Computed values

With LAK + Landauer transport, we obtain for F segregated to the (21$\bar{3}$1) twin boundary in hexagonal close-packed Ru (substitutional solute on the Ru site, 3.21 atoms nm⁻²) (remark: the same calculation in r2SCAN missed its lab check on pure metals' clean boundaries; the solute changed the boundary's structure; may not be converged) a specific resistance added to the clean boundary's of 0.136 fΩ m², a specific resistance of 0.914 fΩ m², a mean electron reflection probability of 58.1 % and a Landauer conductance per area of 0.6356 ×10¹⁵ S/m².
Calculations on P substituting for Si at the (111) twin boundary in MnP-type NiSi (2.63 solute atoms per nm²) with r2SCAN + Landauer transport (remark: this method missed its lab check on pure metals' clean boundaries; may not be converged) yield a specific resistance added to the clean boundary's of 0.010 fΩ m², a specific resistance of 1.56 fΩ m², a mean electron reflection probability of 48.9 % and a Landauer conductance per area of 0.3130 ×10¹⁵ S/m².
Calculations on B at the Σ9 (114)[1-10] symmetric tilt grain boundary in fcc Ir (interstitial, 3.19 solute atoms per nm²) with r2SCAN + Landauer transport (remark: this method missed its lab check on pure metals' clean boundaries; a lower structure may exist; may not be converged) yield a specific resistance added to the clean boundary's of -0.018 fΩ m², a specific resistance of 0.532 fΩ m², a mean electron reflection probability of 52.2 % and a Landauer conductance per area of 0.9805 ×10¹⁵ S/m².
With PBEsol + Landauer transport, we obtain for ruthenium on the Al sublattice at the Σ3 (111)[1$\bar{1}$0] symmetric tilt grain boundary in NiAl with the CsCl structure (GB solute coverage = 3.52 atoms nm⁻²) (remark: the same calculation in r2SCAN missed its lab check on pure metals' clean boundaries; may not be converged) a specific resistance added to the clean boundary's of 0.212 fΩ m², a specific resistance of 0.891 fΩ m², a mean electron reflection probability of 49.1 % and a Landauer conductance per area of 0.5513 ×10¹⁵ S/m².
With PBEsol + Landauer transport, we obtain for Mn solute at the Σ5(001) twist GB in bcc Mo (substitutional solute on the Mo site, 2.01 atoms nm⁻²) (remark: the same calculation in r2SCAN missed its lab check on pure metals' clean boundaries; what a magnetic solute adds depends strongly on the functional; the functionals differ on the solute's moment; may not be converged) a specific resistance added to the clean boundary's of 0.020 fΩ m², a specific resistance of 1.09 fΩ m², a mean electron reflection probability of 58.1 % and a Landauer conductance per area of 0.5335 ×10¹⁵ S/m².
Calculations on a symmetric Σ9 (221)[1$\bar{1}$0] tilt boundary with W-for-Al substitution in RuAl (CsCl prototype) (GB solute coverage = 3.75 atoms nm⁻²) with PBEsol + Landauer transport (remark: the same calculation in r2SCAN missed its lab check on pure metals' clean boundaries; the solute hardly binds there; the solute's site lies off the boundary plane; may not be converged) yield a specific resistance added to the clean boundary's of 0.447 fΩ m², a specific resistance of 1.27 fΩ m², a mean electron reflection probability of 63.6 % and a Landauer conductance per area of 0.5021 ×10¹⁵ S/m².
With r2SCAN + Landauer transport, we obtain for boron at the (110) twist boundary (Σ3) of bcc tungsten (at interstitial sites, 4.69 atoms nm⁻² of solute) (remark: this method missed its lab check on pure metals' clean boundaries; the functionals differ widely on the added resistance; may not be converged) a specific resistance added to the clean boundary's of 0.22 fΩ m², a specific resistance of 1.73 fΩ m², a mean electron reflection probability of 58.1 % and a Landauer conductance per area of 0.3364 ×10¹⁵ S/m².
Calculations on Mg solute at the fcc Cu Σ3 (111)[1$\bar{1}$0] STGB (coherent twin) (substitutional solute on the Cu site, 3.01 atoms nm⁻²) with PBEsol + Landauer transport (remark: the same calculation in r2SCAN missed its lab check on pure metals' clean boundaries; the solute hardly binds there; the solute's site lies off the boundary plane; may not be converged) yield a specific resistance added to the clean boundary's of 0.0159 fΩ m², a specific resistance of 0.0426 fΩ m², a mean electron reflection probability of 4.53 % and a Landauer conductance per area of 1.064 ×10¹⁵ S/m².
With r2SCAN + Landauer transport, we obtain for substitutional Zn (on Ti) at the (113) twin interface in Strukturbericht C54 TiSi$_{2}$ (2.79 at./nm² of solute, a < b < c) (remark: this method missed its lab check on pure metals' clean boundaries; may not be converged) a specific resistance added to the clean boundary's of 0.21 fΩ m², a specific resistance of 1.89 fΩ m², a mean electron reflection probability of 53.1 % and a Landauer conductance per area of 0.2814 ×10¹⁵ S/m².